Calculated properties

The (101) facet of tetragonal U₃Si (9.7-Å-thick slab) was studied in HSE03, where its density of states within about 0.2 eV of the Fermi level equals 1.458 states/eV per atom. The (112̄0) facet of hexagonal Ru₅Pt (P6̄m2, no. 187) (8.1-Å-thick slab) was studied in DFT (LDA), where its density of states within about 0.2 eV of the Fermi level equals 1.401 states/eV per atom. Within DFT-PBEsol, tetragonal RuPt₅ (P4/mmm, no. 123) is found to have a density of states within about 0.2 eV of the Fermi level of 1.397 states/eV per atom. Within DFT (r2SCAN), a film, in (112̄0) orientation, of Ti₂InN (~9 Å thick, indexed on the ordered crystal's axes) is found to have a density of states within about 0.2 eV of the Fermi level of 0.535 states/eV per atom. Within r2SCAN+SOC, the (100) facet of orthorhombic KAgF₃ (Pnma, no. 62) (12.3-Å-thick slab) is found to have a density of states within about 0.2 eV of the Fermi level of 0.240 states/eV per atom. The (110) facet of tetragonal PtAuAgZn (P4mm, no. 99) (8.1-Å-thick slab) was studied in r2SCAN+SOC (remark: doubtful), where its density of states within about 0.2 eV of the Fermi level equals 0.360 states/eV per atom. Within hybrid DFT (HSE06), the (100) facet of monoclinic Ta₃V₂C₅ (C2/m, no. 12) (4.4-Å-thick slab) is found to have a density of states within about 0.2 eV of the Fermi level of 0.339 states/eV per atom. The (110) facet of tetragonal Mg₂PdBi (P4/mmm, no. 123) (7.0-Å-thick slab) was studied in r2SCAN+SOC, where its density of states within about 0.2 eV of the Fermi level equals 0.270 states/eV per atom.